{"formula": "ordered MoSe0.5Te1.5", "sg": "P3m1", "xc": "PBE+D2", "mean electron effective mass [m_e]": 0.47}
{"formula": "MgCd2SeTe2", "sg": "P3m1", "case": "-2.4% uniaxial strain along [1-100]", "xc": "HSE06@PBE", "computed smallest direct gap [eV]": 1.517}
{"formula": "RuNiGe4", "sg": "R-3m", "xc": "DFT-PBEsol", "volume [Å³/atom]": 15.9}
{"formula": "D022 titanium trialuminide", "case": "+3% (001) biaxial strain", "xc": "DFT (LDA)", "density of states within about 0.2 eV of the Fermi level [states/eV per atom]": 0.542, "mean Fermi velocity [10⁵ m/s]": 3.883}
{"formula": "gallium arsenide (GaAs)", "sg": "P6_3/mmc", "xc": "PET-MAD-S 1.6 (machine-learned potential)", "formation energy [eV/atom]": 0.01, "measured": "GaAs (zincblende, F-43m): formation enthalpy = -74.1 kJ/mol, or -0.384 eV/atom (298.15 K)"}
{"formula": "HfZrRe2Si2", "sg": "Pm", "xc": "SevenNet-0 (machine-learned potential)", "bulk modulus [GPa]": 198}
{"formula": "2H-tungsten diselenide", "sg": "P6_3/mmc", "case": "+1% (0001) biaxial strain", "xc": "GFN1-xTB (tight binding)", "lowest optical phonon at the zone centre (negative if imaginary) [cm⁻¹]": 21.52}
{"formula": "silicon carbide (SiC)", "sg": "R3m", "xc": "MACE-MPA-0 (machine-learned potential)", "formation energy [eV/atom]": 0.39, "measured": "SiC (phase not stated): formation enthalpy = -65.3 kJ/mol (298 K)"}